formula, system, method, remark, "trap energy ET − EV for the 0/-1 transition, with respect to the Si0.5Ge0.5 valence band [eV]"
vacancy on the Si site near the interface of SiO2 and relaxed Si0.5Ge0.5 (001), "Si0.5Ge0.5 side of interface 2, d = 3.3 Å, NN = 2 Ge + 2 Si", HISS, one site in one model; a nearby site is lower; a lower state of another sort isn't counted; includes a wider rearrangement of the stack; the same calculation in HSE06 missed its lab check, 0.60